{"compound": "barium magnesium niobium oxide", "space_group": "P-3m1, No. 164", "method": "r2SCAN meta-GGA", "electronic part of the relative permittivity at the r²SCAN level": 4.49}
{"compound": "PaOS", "space_group": "P4/nmm, No. 129", "method": "DFT (PBE)", "magnetic moment [Bohr magnetons per atom]": 0.23}
{"compound": "tetragonal lanthanum fluoroselenide", "system": "(111) slab", "method": "r2SCAN+rVV10", "surface formation energy [J/m2]": 0.81}
{"compound": "Ba3CaTb8Pd4O20", "space_group": "Fdd2, No. 43", "method": "r2SCAN meta-GGA", "atomic volume [Å3/atom]": 13.9}
{"compound": "ScCu4Al8H", "space_group": "I4/mmm, No. 139", "system": "no spin", "method": "r2SCAN meta-GGA", "atomic volume [Å3/atom]": 13.7}
{"compound": "Tl3BS3", "space_group": "R3m, No. 160", "method": "HSE06 hybrid DFT", "calculated VBM–CBM gap [eV]": 1.42}
{"compound": "Si-polar (111) surface of zinc-blende SiC with a mixed monolayer (⅓ OCH3, ⅔ H) under an applied strain of +1%", "method": "HSE06 hybrid DFT", "ionization energy I [eV]": 5.53, "electron affinity [eV]": 3.37}
{"compound": "PdPtBe2", "space_group": "Fm-3m, No. 225", "system": "(110) slab", "method": "DFT (PBE)", "work function [eV]": 5.18}